We ran RPBE on rescaled r2SCAN geometries on the O–vacancy complex in W in No. 229 (O at a site neighboring 5 W) (remark: not checked against measurements) and found that its binding energy of interstitial O to the vacancy (positive if they attract, without zero-point energy) is 3.06 eV and its binding energy of interstitial O to the vacancy (positive if they attract, with zero-point energy from r2SCAN) is 3.10 eV. When the gas-phase electron–SnF(NH2)3 collision process yielding the Sn(NH2)3⁺ fragment ion, a neutral F atom and 2 free electrons is calculated with CCSD(T)//ωB97X-D3(BJ) (remark: not checked against measurements; a structure keeps a stray imaginary mode), the thermochemical threshold energy at 0 K is 11.70 eV. When a Zn atom (bonded to 4 O; 3.94 Å from the defect) at interstitial H (charge +1; as a hydroxyl; nearest metals Zn at 2.3 Å, Zn at 2.4 Å, Ga at 2.5 Å, Zn at 2.5 Å and Zn at 2.6 Å) in amorphous Ga-Zn oxide (Ga:Zn = 1:2) is calculated with DFT-r2SCAN (remark: such values missed their lab check; a learned potential made the glass), the quadrupole coupling C_Q of ⁶⁷Zn is 23.2 MHz and the field-gradient asymmetry η is 0.48. We ran PBE0-D3(BJ)//ωB97X-D3(BJ) on the gas-phase ligand exchange Ti(N(CH3)2)3Cp + BH3 → TiH(N(CH3)2)2Cp + BH2N(CH3)2 (remark: not checked against measurements) and found that its transition-state enthalpy at 298 K (relative to the separated reactants, singlet path, step 2 of 2) is -107.4 kJ/mol. We ran ωB97M-V//ωB97X-D3(BJ) on the gas-phase dissociative ionization e⁻ + Sn(O)Me2 → Sn(O)Me⁺ (rearranged) + CH3 + 2 e⁻ (remark: not checked against measurements) and found that its thermochemical threshold energy at 0 K is 7.57 eV. We ran rev-vdW-DF2 on CH3OH adsorbed on the Al/Co-terminated CoAl(110) surface and found that its shortest bond from adsorbate O to surface Al is 2.06 Å, its longest C-H bond length within the adsorbate is 1.10 Å, its C-O bond length within the adsorbate is 1.46 Å and its O-H bond length within the adsorbate is 0.98 Å. When an ordered monolayer of the thiol C2H6S (R-SH → RS* + ½ H2, R = ethyl) on bare (100) surface of TiN (surface density 3.2 molecules per nm², 2 in each cell) is calculated with optB88-vdW on rev-vdW-DF2 geometries (remark: not checked against measurements), the reaction energy per molecule (from the uncoated surface and the gas, negative if favourable) is -1.38 eV. We ran DFT-r2SCAN on an In atom (neighbours O at 2.07, 2.10, 2.11, 2.13 and 2.34 Å; nearest metal Zn at 2.94 Å; 2.56 Å from the defect) at interstitial H (charge +1; as a hydroxyl; nearest metals In at 2.6 Å, Ga at 2.6 Å, In at 2.8 Å, In at 3.1 Å and In at 3.1 Å) in amorphous In-Ga-Zn oxide (In:Ga:Zn = 3:2:1) (remark: not checked against measurements; a learned potential made the glass; includes a lasting rearrangement of the glass; without the cell's charged background, about 0.2 eV higher per unit of positive charge; with the core hole its sign may differ) and found that its initial-state In 1s binding-energy shift (relative to its element's mean in the defect-free film) is -0.02 eV and its initial-state In 1s binding-energy shift (relative to the same atom without the defect) is -0.32 eV.